Crystal & Space group & Method & Remark & Highest-frequency Γ mode without LO–TO splitting [1/cm] \\
\hline
LaNiSi$_{2}$ & Cmcm, no. 63 & r2SCAN & without LO-TO splitting & 359 \\
CrHf$_{3}$Se$_{8}$ & R$\bar{3}$m, no. 166 & r2SCAN+rVV10 & without LO-TO splitting & 249 \\
AsNb$_{3}$Te$_{3}$ & P6$_{3}$/m, no. 176 & r2SCAN & without LO-TO splitting & 247 \\
AlCr$_{5}$S$_{8}$ & F$\bar{4}$3m, no. 216 & r2SCAN & without LO-TO splitting & 395 \\
Ca$_{4}$GeN$_{4}$ & P2$_{1}$/c, no. 14 & r2SCAN & without LO-TO splitting & 687 \\
GaO$_{3}$V & Cmcm, no. 63 & r2SCAN+U & without LO-TO splitting & 745 \\
F$_{6}$TiV & R$\bar{3}$, no. 148 & r2SCAN+U & without LO-TO splitting & 543 \\
Ba(O2)3 & C2/c & r2SCAN & has imaginary modes; without LO-TO splitting & 1409 \\
Ta6Ni16Si7 & Fm-3m & r2SCAN & without LO-TO splitting & 459 \\
tetragonal AsCaFFe & - & r2SCAN & without LO-TO splitting & 330 \\
scheelite-type praseodymium arsenate & - & r2SCAN & without LO-TO splitting & 834 \\
H$_{3}$STl & Pmc2$_{1}$, no. 26 & r2SCAN+rVV10 & without LO-TO splitting & 4316 \\